Simulation summary

According to rev-vdW-DF2, ordered ReTe1.75S0.25 (Cm) has an avg. NN distance at the Re site (6 neighbors) of 2.699 Å.
At the PBE+D3(BJ) level, ordered ReS1.5Se0.5 (Cm) shows an avg. NN distance at the Re site (6 neighbors) of 2.438 Å.
At the PBE+D3(BJ) level, Re3SnS6Se2 (Pm) shows an avg. NN distance at the Re site (6 neighbors) of 2.440 Å.
According to rev-vdW-DF2, ordered ReS0.5Se0.25Te1.25 (Pm) has an avg. NN distance at the Re site (6 neighbors) of 2.641 Å.